Simulation summary

r²SCAN run on Dy3Co3Cu (Cmcm) (remark: 4f moments left out) finished: net magnetization = 0.00 μB per atom
r²SCAN run on β-NbPd₃ (Pmmn) finished: net magnetization = 0.00 μB per atom
r²SCAN+U run on Ga₇RhMo₈O₃₂ (Fmm2) (remark: the magnetic order is undecided) finished: net magnetization = 0.00 μB per atom
r²SCANh run on HgCd₅O₆ (C2/m) finished: net magnetization = 0.00 μB per atom
HSE06+D3 run on CdC₂Se₂O₆F₆ (R3̄) finished: net magnetization = 0.00 μB per atom
r²SCAN+D4 run on Pt2Te3 (R-3m) finished: net magnetization = 0.00 μB per atom
r²SCAN+rVV10 run on Ag₁₆Sn₇TaTe₈S₁₆ (P1) finished: net magnetization = 0.00 μB per atom
r²SCAN+rVV10 run on alpha-Li₃BN₂ finished: net magnetization = 0.00 μB per atom
r²SCAN run on YZrGe (I4/mmm) finished: net magnetization = 0.25 μB per atom
r²SCAN run on CaSn3O4 (P-62c) finished: net magnetization = 0.00 μB per atom
r²SCAN+rVV10 run on In4BiAs3 (P-43m) finished: net magnetization = 0.00 μB per atom
r²SCAN run on Nb₂Tc₂C₃ (C2/m) finished: net magnetization = 0.00 μB per atom
r²SCAN run on Nd2SnTe (I41/amd) (remark: 4f moments left out) finished: net magnetization = 0.00 μB per atom
vdW-DF3-opt2 run on ZrSiTe₄ (Cmc2₁) finished: net magnetization = 0.00 μB per atom
r²SCAN run on RaCa₇Nb₈O₂₄(O₂)₄ (P1) finished: net magnetization = 0.00 μB per atom
r²SCAN run on W₉C₄ (R32) finished: net magnetization = 0.00 μB per atom
r²SCAN run on Ba₂TbSbO₆ (Fm3̄m) (remark: 4f moments left out) finished: net magnetization = 0.00 μB per atom
r²SCAN run on SrPbLa₈Si₆O₂₆ (P3) finished: net magnetization = 0.00 μB per atom
r²SCAN run on Cu₃In₃O₈ (P2₁/c) finished: net magnetization = 0.00 μB per atom
r²SCAN run on LiCa₂Si₃ (Pnnm) finished: net magnetization = 0.00 μB per atom
GGA-PBEsol run on VGe₂ (P6₂22) finished: net magnetization = 0.00 μB per atom
r²SCAN+rVV10 run on MgScAlO₄ (C2/m) finished: net magnetization = 0.00 μB per atom
r²SCAN run on Zn(NO₃)₂ (Pa3̄) finished: net magnetization = 0.00 μB per atom
r²SCAN+rVV10 run on DyBiSe3 (Pnma) (remark: 4f moments left out) finished: net magnetization = 0.00 μB per atom